Calculated properties

When Sc2Pt2BiSb (F-43m) (start: HSE06) is calculated with GW (G₀W₀@HSE06), the calculated bandgap energy is 0.3 eV.

We ran r²SCAN, for the best-conducting or the mean polarisation on Sr2PbNbO6 (P21/c) (wavelength: 633, thickness: 10) and found that its lowest plasmon energy for the most conductive or the average polarisation is 1.04 eV and its photon energy at which the interband ε2 reaches 1 for the best-conducting or the mean polarization is 2.20 eV.

We ran DFT (r2SCAN) on the (112) surface of Ta2MoTcNi2B4 (Pmm2) (no spin) and found that its surface formation energy is 3.1 J/m².

When Be₁₇Ti₂ (No. 166) is calculated with DFT (r2SCAN), the volume is 9 A^3/atom.

We ran DFT (r2SCAN) on TiAlLaBaO₆ (No. 216) and found that its net spin moment is 0.0 Bohr magnetons per atom.

When Mn17Fe13O40 (P-1) is calculated with r²SCAN+U, the shear modulus G is 58 GPa and the tensile modulus is 157 GPa.

When Li₄ON₂ (No. 44) is calculated with linear response in r²SCAN, the λep is 0.21.

When PdAg₂O₂ (No. 71) (temperature: 300, bands: hse06, carriers: electrons, doping: 19) is calculated with strained cells' stresses (r²SCAN+rVV10), the input longitudinal modulus for the AMSET calculation is 145 GPa.

When BeHf₂GeTe (No. 187) is calculated with r²SCAN+rVV10, the volume is 18 A^3/atom.

When the MnGeO₄(101) surface (No. 13) is calculated with DFT (r2SCAN), the surface formation energy is 1.4 J/m².

We ran hybrid DFT (HSE06) on Hf₅CoPrBa₅O₁₈ (No. 146) (remark: 4f levels left out) and found that its calculated minimum vertical gap between the valence and conduction bands is 4.63 eV and its calculated band gap with SOC is 4.57 eV.

When BaCu2O2 (I41/amd) (temperature: 900, bands: hse06, carriers: electrons, doping: 19) is calculated with strained cells' stresses (r²SCAN+U), the input longitudinal modulus for the AMSET calculation is 107 GPa.